Computed values

formula; symmetry; system; functional; remark; result
monoclinic HfO2; P21/c; In on Hf's site next to interstitial Cu, charge +1, spin 1/2, about C1 symmetry, nucleus: O with 1 Cu at 1.93 Å and 3 Hf at 2.15 to 2.21 Å, 1.93 Å from the atom with the most spin; PBEsol on HSE06 geometries; -; "¹⁷O A_iso -35.5 MHz; ¹⁷O anisotropic HFCC A_aniso (A∥ = A_iso + 2A_aniso) -18.3 MHz; ¹⁷O nuclear quadrupole coupling e²Qq/h -3.55 MHz; Voronoi atomic spin population ρ 0.110 electrons"
reaction RhCl(CO)2* → RhCl(CO)* + CO* on Si-terminated MnP-type RhSi(011) (axes b < a < c) precovered with 12.6 H per nm²; -; simulation cell of 1.58 nm² in the surface plane; r²SCAN+rVV10//rev-vdW-DF2; "the same calculation in rev-vdW-DF2 missed its lab check on clean surfaces' barriers; the barrier may be too high, as the path starts above the reactants' lowest state; the saddle has no imaginary mode on a rigid slab; the layer rearranges into a higher form than its reference, and a lower one may exist"; "transition-state energy referenced to the vapor-phase reactant -1.09 eV; TS energy shift, covered minus clean surface, gas-referenced 2.19 eV"
amorphous In-Zn-O with In:Zn = 2:1; -; "Zn atom (bonded to 4 O; 2.91 Å from the defect) at interstitial H (charge -1; as H on metal; nearest metals In at 1.9 Å, In at 2.0 Å, Zn at 2.9 Å, In at 3.1 Å and In at 3.1 Å)"; LAK on r²SCAN geometries; "such values missed their lab check; a learned potential made the glass; usually not the lowest form at this charge; the sign means little, as η is near 1"; ⁶⁷Zn quadrupolar coupling constant C_Q 21.0 MHz
the gas-phase protolysis NbF5 + CH3SH → Nb(CH3S)F4 + HF; -; -; r²SCAN-D4//ωB97X-D3(BJ); "the same calculation in ωB97M-V missed its lab check on activation energies; the saddle lies below the separated products"; activation enthalpy at 298 K relative to the separated reactants on the singlet surface 18.4 kJ/mol
single Sn atom adsorbed on Ir(100); -; -; r²SCAN+rVV10; this method missed its lab check on metal adatoms; E_ads (vs. isolated atom, negative = bound) -5.974 eV
3.6 I atoms nm⁻² on initially bare CoSi2(111) ending in a Si-Co-Si trilayer; -; reaction HI(g) → I(surface) + 1/2 H2(g), lateral cell area of 1.10 nm²; rev-vdW-DF2//r²SCAN+rVV10; not checked against measurements; average reaction energy from zero to this coverage -1.43 eV
α-quartz silicon dioxide; P3221; Ge–Cu complex (Ge(Si)–Cu(i)), charge 0, spin 1/2, about C1 symmetry, nucleus: O with 1 Si at 1.60 Å and 1 Ge at 1.77 Å, 3.44 Å from the atom with the most spin; DD-PBE0 on HSE06 geometries; this charge is never the stable one; "¹⁷O A_iso -26.7 MHz; ¹⁷O anisotropic HFCC A_aniso (A∥ = A_iso + 2A_aniso) -6.82 MHz; ¹⁷O nuclear quadrupole coupling e²Qq/h -6.09 MHz; Voronoi atomic spin population ρ 0.038 electrons"
rutile-phase TiO2 containing 1 In in place of Ti and 1 F in place of O per 16 formula units; -; most stable of the configurations tested, unstressed, monoclinic Cm; PBEsol; not checked against measurements; "lowest Γ-point optical phonon frequency (48-atom cell, no LO-TO splitting) 39 cm^-1; frequency of the highest zone-center optical mode (48 atoms per cell, no LO/TO splitting) 806 cm^-1"
tetragonal perovskite barium titanium oxide; -; Pd-on-Ba substitution; HSE06; "the perfect host is probably unstable at 0 K; a charge may not be stable"; lowest charge state that is stable -2 e
2H-MoSe2 (P63/mmc) with V on 12.5% of the Mo sites (2.0×10²¹ cm⁻³); -; bulk layered crystal, periodic array of neutral dopants, at the undoped r2SCAN+rVV10 lattice, no spin-orbit coupling; HSE06 on r²SCAN+rVV10 geometries; "not checked against measurements; unreliable, as the coarse k-mesh may polarize the carriers falsely; its carriers are neither clearly free nor bound"; conduction-band-edge spin splitting ΔE_c (minority − majority) 0.148 eV
clean Al(111); -; "surface Al atom (bonded to 9 Al, and to W of the adsorbate; 0.2 Å above the adsorbate-free surface's top heavy atom) beside the adsorbed product of the step W(CO)5* → W(CO)4* + CO* (earlier: W(CO)6 dissociates at its bond to CO), coverage = 0.91/nm2"; r²SCAN on r²SCAN+rVV10 geometries; the product may have lower forms; "Al Bader charge (ground state) 0.14 e; atoms-in-molecules (AIM) charge on Al with the core vacancy present and its charge counted -1.09 e"
diamond cubic Si; Fd-3m; Au on Si's site next to Se on Si's site, charge +2, spin 1/2, about Cs symmetry, nucleus: Au with 3 Si at 2.41 to 2.43 Å and 1 Se at 2.71 Å, part of the defect, 2.41 Å from the atom with the most spin; HSE06; transition-metal guests' couplings missed their lab check; "isotropic hyperfine parameter a for ¹⁹⁷Au -46.3 MHz; ¹⁹⁷Au anisotropic hyperfine coupling b (A_∥ = a + 2b) 19.3 MHz"
first intermediate in the aqueous cleavage of the Si-N bond of Si(NHSiH3)2(OH)-NHSiH3 (a cluster model of silicon nitride) by F⁻ with NH4⁺; -; "3 further explicit waters, etchant at 1 mol/L, its parts already together, associative path; at this point: adduct"; B3LYP-D4/C-PCM; -; "Si-N bond distance (bond to the leaving group) 1.764 Å; length of the new Si-F bond 1.792 Å; angle between the newly formed bond and the leaving-group bond 87 degrees"
amorphous In-Ga-Zn oxide (In:Ga:Zn = 1:4:1); -; "Ga atom (bonded to 5 O; 2.87 Å from the defect) at interstitial H (charge -1; as H on metal; nearest metals Zn at 1.8 Å, In at 1.9 Å, Ga at 2.9 Å, Zn at 2.9 Å and In at 3.1 Å)"; r2SCAN; "not checked against measurements; a learned potential made the glass; usually not the lowest form at this charge; without the cell's charged background, about 0.2 eV higher per unit of positive charge; with the core hole its sign may differ"; "Ga 1s BE shift (initial state only) vs. mean Ga BE of the defect-free film -0.01 eV; Ga 1s binding energy shift without final-state effects, relative to the same atom in the absence of the defect 0.07 eV"
gaseous PtCl2(CO)2; -; name: dicarbonyldichloroplatinum; G0W0@ωB97X-D3(BJ)//ωB97X-D3(BJ); not checked against measurements; "electron binding energy of occupied level 7, numbered downward from the highest with degenerate levels taken together 12.9 eV; electron binding energy of occupied level 8, numbered downward from the highest with degenerate levels taken together 13.0 eV; electron binding energy of occupied level 9, numbered downward from the highest with degenerate levels taken together 13.9 eV; electron binding energy of occupied level 10, numbered downward from the highest with degenerate levels taken together 17.9 eV; electron binding energy of occupied level 11, numbered downward from the highest with degenerate levels taken together 18.5 eV; electron binding energy of occupied level 12, numbered downward from the highest with degenerate levels taken together 20.8 eV"
Ti substituting for Mo at the coincidence interface of tetragonal MoSi2(110) with bcc Ta(110); -; most open Mo lattice site, one substitutional solute per 1.06 nm² of interface, 3:7 surface-cell coincidence, 24.7° rotation between lattices, Ta strain 1.4% / -3.1%; r2SCAN; "not checked against measurements; an idealized interface, with no sites tried inside the Ta"; E_seg relative to a substitutional site in bulk MoSi2 (negative if bound) -0.22 eV
beta-gallia; C2/m; N–vacancy complex (N(O)–V(Ga)), mean bond lengths 1.84 Å to the 4 O neighbours of the Ga site and 1.87 Å to the 3 Ga neighbours of the O site, net magnetization 0 μB at charge -2 and 1 μB at charge -3; HISS; "one charge is never the lowest (negative U); a lower electronic state was found; the pair isn't bound at some charges; such values missed their lab check"; structural relaxation energy of the q = -2 state from the atomic positions of the q = -3 state 2.50 eV
hafnium orthosilicate (HfSiO4); I41/amd; Ni-on-Hf substitution, charge -2, spin 1, about C2v symmetry, nucleus: O with 1 Si at 1.61 Å, 1 Hf at 2.16 Å and 1 Ni at 2.20 Å, 2.2 Å from the atom with the most spin, mean of 2 alike; r²SCAN on HSE06 geometries; the sign means little, as η is near 1; ¹⁷O nuclear quadrupole coupling e²Qq/h -2.66 MHz
monoclinic P21/c HfO2 co-doped with Si (3.12%) and Ce (3.12%) on the cation sublattice; -; stress-free, Hf30SiCeO64 SQS supercell, one configuration; PBEsol; not checked against measurements; energy relative to the polar orthorhombic Pca2_1 phase -51.8 meV per formula unit
HfF4(100) surface; -; ligand transfer F* + SiCl3(CH3) → Cl* + SiFCl2(CH3), which hands Cl to a top Hf atom (originally bonded to 6 F), lateral cell area of 1.52 nm²; r²SCAN+rVV10; this method missed its lab check on barriers; "activation energy from the adsorbed state 0.86 eV; energy of the transition state relative to the isolated reactants 0.09 eV; reverse activation energy from the adsorbed products 0.95 eV"
Si–O bond cleavage in SiF3-OSi(OH)3 (a cluster model of SiO2) by H2O2 in aqueous solution with the reagent's O–O bond left intact; -; associative pathway, 3 additional explicit waters, etchant concentration 1 mol/L; ωB97M-V/SMD//B3LYP-D4; this method missed its lab check; "gas-phase electronic term ΔE‡_gas of the Gibbs energy of activation at 25 °C -12.4 kJ/mol; continuum solvation contribution to the Gibbs energy of activation at 25 °C -1.8 kJ/mol; ΔZPE term of the free-energy barrier ΔG‡ at 25 °C 6.1 kJ/mol; thermal enthalpy contribution to the Gibbs free energy of activation at 25 °C -7.3 kJ/mol; ΔG‡ − ΔH‡ at 25 °C (entropic term, −TΔS‡) 71.5 kJ/mol"
O_i in low-density a-InGaZnO4 (ρ = 5.24 g/cm³); -; averaged over sites; HISS; "a learned potential made the glass; not checked against measurements; it may sooner change its charge at most sites; a lower hop is often missed"; lowest single-hop barrier (charge 0, the O-O bond passes to another pair of O) 1.79 eV
reaction H2* → 2 H* on Ru(10-15) precovered with 3.0 tmm per nm²; -; 1.35 nm² cell, tmm: trimethylenemethane; optB88-vdW//rev-vdW-DF2; "not checked against measurements; the search may have missed a lower arrangement of the layer"; reaction energy relative to isolated adsorbed species, without coadsorbate interactions -0.64 eV
trinickel silicide (Ni3Si); Pm-3m; AuCu₃-type structure, shear strain on (111) in [11-2], with all other stresses allowed to relax; r2SCAN; past the first instability in r2SCAN; "min. phonon freq. (7% shear strain, small-supercell q-points, excl. Γ acoustic modes, imaginary if < 0) -1.12 THz; min. phonon freq. (14% shear strain, small-supercell q-points, excl. Γ acoustic modes, imaginary if < 0) -3.16 THz"
amorphous In-Ga-O with In:Ga = 1:5; -; "O atom (bonded to 1 In and 2 Ga; 3.05 Å from the defect) at an O vacancy holding one H (charge -1; as H on metal; the missing O was bonded to 1 In and 2 Ga; nearest metals Ga at 1.3 Å, Ga at 2.0 Å, In at 2.2 Å, Ga at 3.5 Å and Ga at 3.6 Å)"; r2SCAN; "such values missed their lab check; a learned potential made the glass; metals trap two of the electrons, and in HSE06 such forms are almost never as stable as charge +1; the sign means little, as η is near 1"; "¹⁷O C_Q 5.32 MHz; asymmetry η_Q of the quadrupole coupling tensor 0.95"
anatase titania; I41/amd; N-on-O substitution, M_tot = 1 μ_B at q = +4, M_tot = 2 μ_B at q = +3, metastable state at q = +4; HSE06; "it has rearranged away from the named sites; one charge is never the lowest (negative U); such values missed their lab check"; structural relaxation energy of the q = +4 state from the atomic positions of the q = +3 state 2.35 eV
bare AlN(10-10); -; "band of the Al-O stretch of O bonded to Al and Mo (mixed with the Mo-O stretch of O bonded to Al and Mo; one mode per cell) at the reacting site after the step MoO2Cl2 → MoO2Cl* + Cl*, lateral cell size 0.9 nm²"; r²SCAN+rVV10; "not checked against measurements; the product may have lower forms"; infrared intensity per cell for polarization perpendicular to the surface 12 km/mol
reaction Rh(CH2CHCHCH2)(Cp)* + O* → Rh(CH2CHCHCH)(Cp)* + OH* on Rh(111); -; -; harmonic transition-state theory on r²SCAN+rVV10//rev-vdW-DF2; "the same calculation in rev-vdW-DF2 missed its lab check on barriers; an adsorbate's ring lies on the surface, and has nearly left its metal; the slab's lower magnetic state isn't used"; "log10 of the forward rate constant in s⁻¹ at 200 °C, per site at unit coverages -2.6; log10 of the forward rate constant in s⁻¹ at 300 °C, per site at unit coverages 0.1; log10 of the forward rate constant in s⁻¹ at 400 °C, per site at unit coverages 2.0"
P42/nmc-phase Hf0.75Zr0.25O2 whose cation sites are 3.12% Mg and whose O sites are 1.56% vacant, the vacancies compensating the dopant; -; stress-free, Hf23Zr8MgO63 SQS supercell, one configuration; r²SCAN+rVV10; -; "effective coordination number (ECN) of Mg 4.9; mean bond length around Mg 2.087 Å; effective coordination number (ECN) of Hf 6.6; mean bond length around Hf 2.135 Å; effective coordination number (ECN) of Zr 6.7; mean bond length around Zr 2.157 Å"
wurtzite gallium(III) nitride; P63mc; Pd-on-Ga substitution, charge 0, spin 3/2, about C3v symmetry, nucleus: Ga with 4 N at 1.95 to 1.96 Å, 5.18 Å from the atom with the most spin; DD-PBE0 on HSE06 geometries; the isotropic part lacks core polarization; "Fermi contact term for ⁶⁹Ga -1.68 MHz; axial hyperfine coupling constant b of ⁶⁹Ga (with A∥ = a + 2b) 0.14 MHz"
gaseous Cu(OMe)2; -; name: dimethoxocopper; G0W0@ωB97X-D3(BJ)//ωB97X-D3(BJ); not checked against measurements; "electron binding energy of occupied level 13, numbered downward from the highest with degenerate levels taken together 13.8 eV; electron binding energy of occupied level 14, numbered downward from the highest with degenerate levels taken together 14.7 eV; electron binding energy of occupied level 15, numbered downward from the highest with degenerate levels taken together 15.1 eV; electron binding energy of occupied level 16, numbered downward from the highest with degenerate levels taken together 15.1 eV; electron binding energy of occupied level 17, numbered downward from the highest with degenerate levels taken together 15.2 eV; electron binding energy of occupied level 18, numbered downward from the highest with degenerate levels taken together 15.2 eV"
interstitial H defect in the near-interface region of a SiO2/4H-SiC(1-100) stack; -; amorphous SiO2 layer, 1.8 Å away from interface 2, bonded to 1 oxygen when the charge is +1 and to 1 carbon when it is -1; r2SCAN; "one site in one model; the H stays a proton, with its electrons on the stack's own atoms; not converged with the cell's size; its depth differs with its charge; the same calculation in HSE06 missed its lab check"; thermodynamic transition level ε(0/-1) relative to the 4H-SiC valence band maximum 0.55 eV